compound, case, theory, remark, result
bare Ta(110), "ordered monolayer of the thiol C11H24S (R-SH → RS* + ½ H2, R = undecyl), 3.72 molecules per nm², 2 per cell", optB88-vdW on rev-vdW-DF2 geometries, not checked against measurements, "average reaction energy per adsorbate (uncoated surface and gas as reference, negative = favourable) -3.90 eV"
the gas-phase dissociative ionization e⁻ + Nb(OMe)3 → Nb(OMe)2⁺ + OCH3 + 2 e⁻, -, CCSD(T)//ωB97X-D3(BJ), not checked against measurements, 0 K thermochemical limit for the reaction 11.08 eV
Si(100)-(2×1):H with one H bonded to each Si of every dimer, "band of the symmetric C-H stretch of CH3 bonded to O (3 modes per cell) at the reacting site after the step Si-H* + Hf(OMe)4 → Si-Hf(OMe)3* + MeOH, cell area 1.2 nm²", r2SCAN+rVV10, the product may have lower forms, intensity-weighted harmonic frequency ΣI_iω_i/ΣI_i 2982 1/cm; ν_anh (Morse estimate) 2848 1/cm; harmonic frequency of the deuterated isotopologue (D replacing H) 2134 1/cm
tetragonal GeO2, "Cr incorporated on the Ge sublattice, charge 0, spin 1, about D2h symmetry, nucleus: Ge with 6 O at 1.86 to 1.91 Å, 2.87 Å from the atom with the most spin, mean of 2 alike", PBEsol on HSE06 geometries, the isotropic part lacks core polarization, ⁷³Ge Fermi contact hyperfine interaction -15.9 MHz; ⁷³Ge axial hyperfine parameter b (defined by A∥ = a + 2b) -0.32 MHz
bare Rh(111), "band of the symmetric Rh-C stretch of CH3 bonded to two Rh (one mode per cell) at the reacting site after the step AlMe3 → AlMe2* + Me*, 1.0 nm² cell", rev-vdW-DF2, not checked against measurements; the product may have lower forms, I_IR per cell (E ⊥ surface) 0.2 km/mol
BAs (F-43m) with a substitutional silicon concentration of 1.1×10²¹ cm⁻³ (3.12% of the boron sublattice), "regularly spaced neutral dopants, constrained to the pristine r2SCAN cell, no SO coupling", HSE06 on r2SCAN geometries, not checked against measurements, "shift of the valence band maximum on doping, referenced to the host atomic cores -0.044 eV; unfolded spectral weight of the valence band maximum 99 %; VBM weight on Si 1.2 %; E_C(doped) − E_C(undoped) with the host cores aligned -0.134 eV; spectral weight retained by the conduction band edge 99 %; silicon character of the conduction band edge 4.2 %"
"In-Ga-Zn oxide (amorphous, 1:3:2 metal atomic ratio)", "Ga atom (bonded to 4 O; 3.15 Å from the defect) at an O vacancy holding one H (charge +1; as H on metal; the missing O was bonded to 2 Ga and 1 Zn; nearest metals Ga at 1.8 Å, Zn at 2.0 Å, Ga at 2.8 Å, Zn at 3.3 Å and Ga at 3.5 Å)", r²SCAN, "not checked against measurements; a learned potential made the glass; includes a lasting rearrangement of the glass; without the cell's charged background, about 0.2 eV higher per unit of positive charge; with the core hole its sign may differ", "initial-state contribution to the Ga 1s binding energy shift from the average over Ga atoms in the defect-free film -0.13 eV; Ga 1s binding energy shift without final-state effects, relative to the same atom in the absence of the defect -0.14 eV"
exchange reaction ZrHCl3(g) + SiH4(g) → ZrH2Cl2(g) + SiH3Cl(g), -, r2SCAN-D4//ωB97X-D3(BJ), not checked against measurements; the saddle lies below the separated products, enthalpy of the singlet transition state relative to the separated reactants at 298 K 92.1 kJ mol⁻¹
an intermediate of the gas-phase ligand exchange Sc(N(CH3)2)3 + AlCl3 → Sc(N(CH3)2)2Cl + Al(N(CH3)2)Cl2, "singlet, with both the old and the new bonds", r2SCAN-D4//ωB97X-D3(BJ), not checked against measurements, enthalpy relative to the separated reactants at 298 K -268.5 kJ mol⁻¹
Co(acac)3 adsorbed on Si-terminated CoSi2(111) precovered with 4.0 CH3 per nm², "1.49 nm² cell, acac: acetylacetonate", rev-vdW-DF2, this method missed its lab check on clean surfaces; it binds differently on the clean surface, ΔΔE_ads vs. clean surface (positive = weaker binding) 0.18 eV
bare Re(0001), "ordered monolayer of the thiol C6H6S (R-SH → RS* + ½ H2, R = phenyl), 3.81 molecules per nm², 2 per cell", rev-vdW-DF2, "not checked against measurements; a ring has leant over, and binds through its carbons", "average reaction energy per adsorbate (uncoated surface and gas as reference, negative = favourable) -2.51 eV; reaction energy per unit area relative to the uncoated surface and gas-phase molecules (negative = favorable) -9.6 eV/nm²"
Si-O bond breaking by NH3(aq) in SiO2 modeled as a SiF3-OSiH3 cluster, "plus 3 explicit H2O, etchant conc. 1 M, proceeding associatively", ωB97M-V/SMD//B3LYP-D4, this method missed its lab check; another of the molecules may react from a side branch more easily, "effective activation Gibbs energy at 25 °C (maximum rise above the lowest preceding minimum, reactants included) 35.2 kJ mol⁻¹; log10 of the reaction rate per bond in 1/s from the Eyring equation at 25 °C with 1 M etchant 6.6"